{"compound": "Cu(111) (clean surface)", "system": "TiI4 adsorbed on a full inhibitor layer of aniline (bound by aniline → C6H6N* + ½ H2; 5.4 per nm²), less one molecule per cell,, slab cell with a surface area of 1.48 nm²", "method": "transition-state theory on optB88-vdW//r2SCAN+rVV10", "remark": "not checked against measurements; with estimated vibrations", "log10 of the rate constant of molecular desorption in s⁻¹ (250 °C)": 12.5}